Calculated properties

| formula | symmetry | functional | formation energy from the elements [eV/atom] |
|---|---|---|---|
| GaInNi$_{4}$La$_{2}$ | P$\bar{3}$m1 | DFT-r2SCAN | -0.4 |
| GaAgAt$_{4}$ | I$\bar{4}$ | r²SCAN+rVV10 | -0.3 |
| Sc$_{3}$YO | P2$_{1}$/c | DFT-r2SCAN | -1.2 |
| Zn$_{2}$Rh$_{7}$Sr$_{3}$ | R$\bar{3}$m | DFT-r2SCAN | -0.4 |
| RhLi$_{4}$SiO$_{6}$ | C2 | DFT-r2SCAN | -2.1 |
| BiNiTi$_{3}$ | P2$_{1}$/m | DFT-r2SCAN | -0.3 |
| Rh$_{3}$Mg$_{2}$ | C2/m | DFT-r2SCAN | -0.4 |
| Rb3Pm2TmTe6 | C2/m | r²SCAN+rVV10 | -1.7 |
| CrGaAg$_{2}$O$_{4}$ | P$\bar{3}$m1 | r²SCAN+U | -1.6 |
| BaAu4Ga4 | P42/nmc | DFT-r2SCAN | -0.5 |
| VPd$_{2}$Te$_{6}$ | Pnnm | r²SCAN+rVV10 | -0.3 |
| MnYSiN | P4/nmm | DFT-r2SCAN | -1.1 |
| Ni$_{2}$Sr$_{5}$ | C2/c | DFT-r2SCAN | 0.1 |
| Ga$_{3}$IrZr$_{2}$ | P6$_{3}$/mmc | DFT-r2SCAN | -0.7 |
| Mg$_{6}$Sb$_{2}$PN | Fm$\bar{3}$m | DFT-r2SCAN | -0.6 |
| Sr$_{2}$Sb$_{2}$O$_{5}$ | Pnma | DFT-r2SCAN | -2.3 |
| Rh$_{9}$Y$_{2}$Ca | R$\bar{3}$m | DFT-r2SCAN | -0.5 |
| Fe2ZnC | R3m | DFT-r2SCAN | 0.2 |
| Ca2Ni3PtSi4 | P-4m2 | DFT-r2SCAN | -0.7 |
| C2O2N2Br2 | P212121 | r²SCAN+rVV10 | 0.2 |
| Au$_{7}$Mg | I4/mmm | DFT-r2SCAN | -0.2 |
| C$_{18}$H$_{14}$Br$_{4}$ | P$\bar{1}$ | r²SCAN+rVV10 | 0.1 |
| InLi$_{5}$Br$_{8}$ | F$\bar{4}$3m | r²SCAN+rVV10 | -1.5 |
| La$_{2}$BrCl$_{5}$ | Pm | r²SCAN+rVV10 | -2.8 |